Simulation summary

formula  case  method  volume per cation [Å3]  σin-plane, mean (+ tensile, − compressive) [GPa]
polar Pca2₁ Hf₀.₅Zr₀.₅O₂ containing Y on 6.25% of cation sites together with compensating O-site vacancies on 1.56% of O sites  film constrained in plane to the (001) net of the polar phase, biaxially strained by 0%, own lowest-energy orientation, alloy modeled by one Hf₁₅Zr₁₅Y₂O₆₃ SQS  r2SCAN+rVV10  33.86  0.0